Calculated properties

At the r2SCAN on HSE06 geometries level, the (C(Al) + F(O)) complex in alpha-aluminium oxide (charge +3, spin 1/2, about C1 symmetry, nucleus: O with 4 Al at 1.87 to 2.06 Å, 2.43 Å from the atom with the most spin) shows a Voronoi atomic spin population ρ of 0.186 electrons.
At the B3LYP-D4/C-PCM level, the third intermediate in the aqueous cleavage of the Si-N bond of Si(OH)F2-NHSiH3 (a cluster model of silicon nitride) by F⁻ with NH4⁺ (3 further explicit waters, etchant at 1 mol/L, its parts already together, associative path; at this point: adduct) shows a distance between the central Si and the leaving N of 2.061 angstrom.
According to B3LYP-D4/C-PCM, the second intermediate in the aqueous cleavage of the Si-N bond of SiF3-N(SiH3)2 (a cluster model of silicon nitride) by HF2⁻ (2 further explicit waters, etchant at 1 mol/L, associative path; at this point: adduct) has a distance between the central Si and the leaving N of 1.824 angstrom.
According to G0W0@ωB97X-D3(BJ)//ωB97X-D3(BJ), gaseous BBrI (name: bromoiodoboron) (remark: not checked against measurements) has a binding energy of occupied level 1 counted down from the HOMO, degenerate levels counted once of 8.4 eV, a binding energy of occupied level 2 counted down from the HOMO, degenerate levels counted once of 10.3 eV, a binding energy of occupied level 3 counted down from the HOMO, degenerate levels counted once of 10.5 eV, a binding energy of occupied level 4 counted down from the HOMO, degenerate levels counted once of 10.6 eV, a binding energy of occupied level 5 counted down from the HOMO, degenerate levels counted once of 11.9 eV and a binding energy of occupied level 6 counted down from the HOMO, degenerate levels counted once of 12.2 eV.